We ran r2SCAN meta-GGA on NiCu<sub>3</sub> (space group Pnma) and found that its reflectance (450 nm) is 61 %, its reflectance (550 nm) is 66 %, its reflectance (633 nm) is 68 % and its reflectance (650 nm) is 68 %.